Formula	System	Functional	Shortest Cd-Ti distance from the solute [Å]	Hirshfeld magnetic moment of the Cd solute [μB]	Voronoi volume of the Cd solute [Å³]
Cd at the (10-11)[1-210] symmetric tilt grain boundary in hcp Ti	most stable site, one solute atom per 0.78 nm²	r2SCAN	2.82	0.00	18.0